1. CoNiAl₂ (Pmma, #51), (010) plane strained biaxially by +2%: LAK density of states within about 0.2 eV of the Fermi level 0.518 states/eV per atom